DFT results

Formula	Symmetry	System	Functional	Remark	Result
HO$_2$⁻-mediated Ge–Ge bond oxidation of the Ge model cluster GeH(GeH$_3$)(OH)–GeH$_3$ in water	-	3 additional explicit water molecules, 1 M etchant, single-step oxidation	ωB97M-V/SMD//B3LYP-D4	this method missed its lab check; ωB97M-V's barriers for Ge and SiGe are far above those from measured etch rates	Gibbs energy barrier at 25 °C (largest rise from the reactants or any minimum reached first) 82.4 kJ/mol; log10 of the Eyring rate per bond in s⁻¹ (25 °C, 1 mol/L of etchant) -1.6; log10 of the second-order Eyring rate constant per bond in L mol⁻¹ s⁻¹ (25 °C, dilute limit) -1.6
amorphous SiO2 with 4.1 OH per nm²	-	C atom (in C4H10Al; bonded to 3 H and C; one of 2 alike) of reacted AlEt3 (split into C4H10Al (on O) and C2H5 (on Si)), coverage 0.69 per nm²	r2SCAN ΔSCF on r2SCAN+rVV10 geometries	its lab check passed, but had no case like this; one small patch, and a learned potential made the glass; the surface is metastable, as it has a lower form; other products may be lower	core-level C 1s binding energy (from the vacuum level of the adsorbate-free surface, calibrated to one measured line) 289.92 eV
bare RuAl(110)	-	N atom (bonded to H and 2 C, and to Ru of the surface) of intact adsorbed HNMe2, coverage 1.00 per nm²	RPBE ΔSCF on r2SCAN+rVV10 geometries	not checked against measurements	core-level N 1s binding-energy shift (relative to N bonded to H and 2 C in gaseous HNMe2, after adding the adsorbate-free surface's work function) -0.17 eV
added La atom in a-TiN	-	geometry-optimized from the largest cavities, site average	r2SCAN	a learned potential made the glass	Bader charge of La (at rest) 1.53 e; Bader volume of La (at rest) 19.4 Å³; magnetic moment of La (at rest) 0.0 μB; distance from La to its nearest atom (at rest) 2.36 Å
the aqueous oxidation of the Si-H bond of Si(OH)2F-H by H2O2	-	3 further explicit waters, etchant at 1 mol/L, multistep oxidation	r2SCAN-D4/SMD//B3LYP-D4	this method missed its lab check	Gibbs energy barrier at 25 °C (largest rise from the reactants or any minimum reached first) 60.5 kJ/mol; log10 of the Eyring rate per bond in s⁻¹ (25 °C, 1 mol/L of etchant) 2.2
R3m phase of InGaZnO$_4$ with yttrium impurities occupying 6.25% of the gallium lattice sites (7.7×10²⁰ per cm³)	-	gallium and zinc occupying different crystal layers, neutral dopant superlattice, r2SCAN cell parameters of the undoped host, SOC excluded	r2SCAN	the same calculation in HSE06 missed its lab check	theoretical change in the band gap on doping (between the host-like band edges) 0.071 eV
amorphous Ga-Zn oxide (Ga:Zn = 2:1)	-	O atom (of a hydroxyl; neighbours Ga at 2.00 Å (which has 3 O), Ga at 2.03 Å (5 O); H at 0.967 Å; 0.97 Å from the defect) at interstitial H (charge -1; as a hydroxyl; nearest metals Ga at 2.5 Å, Ga at 2.5 Å, Zn at 2.6 Å, Zn at 2.7 Å and Ga at 3.1 Å)	LAK ΔSCF on r2SCAN geometries	a learned potential made the glass; metals trap two of the electrons, and in HSE06 such forms are almost never as stable as charge +1; includes a lasting rearrangement of the glass; without the cell's charged background, about 0.2 eV higher per unit of positive charge	core-level O 1s binding-energy shift (relative to its element's mean in the defect-free film) 0.73 eV
amorphous TiO$_2$ surface with an OH density of 4.1 nm⁻²	-	reaction O-H* + HfCl4 → O-HfCl3* + HCl at a full inhibitor layer of butylphosphonic acid (bound by BuPO3H2 + OH* → PC4H10O3* + H2O; 3.4 per nm²), 1.46 nm² periodic slab model	r2SCAN+rVV10	not checked against measurements; a surface atom is drawn up, over an unknown barrier; one patch of a glass that a learned potential made; other bonds change too	reaction energy (from the separated reactants to the separated products) 0.98 eV
HfZrO4	Pc	C on O's site next to a vacancy of O, polar orthorhombic phase, Hf and Zr in alternate (001) planes, charge -1, spin 1/2, on the O site with 1 Hf and 2 Zr at a mean 2.11 Å and the O site with 2 Hf and 2 Zr at a mean 2.19 Å, about C1 symmetry, nucleus: Hf with 5 O at 2.08 to 2.21 Å and 1 C at 2.12 Å, 3.93 Å from the atom with the most spin	r2SCAN on HSE06 geometries	this charge is never the stable one	net spin on the atom (in its Voronoi cell) 0.133 electrons
low-density a-InGaZnO$_4$ (ρ = 5.24 g/cm³)	-	Zn atom (bonded to 4 O; to 5 O without the defect; 2.24 Å from the defect) at an O vacancy (charge 0; the missing O was bonded to 2 In and 1 Zn; nearest metals In at 1.6 Å, In at 1.7 Å, Zn at 2.2 Å, Ga at 3.2 Å and Zn at 3.3 Å)	r2SCAN	not checked against measurements; a learned potential made the glass; with the core hole its sign may differ	initial-state Zn 1s binding-energy shift (relative to its element's mean in the defect-free film) 0.08 eV; initial-state Zn 1s binding-energy shift (relative to the same atom without the defect) 0.53 eV
2-atom iridium cluster on the (0001) surface of ruthenium	-	most stable flat-lying geometry	r2SCAN+rVV10	-	shortest Ir-Ir distance within the cluster 2.51 Å; shortest distance to a surface Ru atom 2.39 Å; net Bader charge on the cluster -0.59 e; net Hirshfeld spin moment on the cluster 0.0 μB; adhesion energy against the free cluster frozen in this shape (positive if bound) 9.21 eV
interstitial fluorine in a monoclinic HfO$_2$(010) stack between Pt(111) electrodes	-	1.9 Å from the outermost atomic plane of the electrode at interface 1, 9.4×10¹³ cm⁻²	HSE06	one site in one model; run without spin; only its sign was checked against measurements	shift of the electron barrier (positive if the effective work function rises) 0.08 eV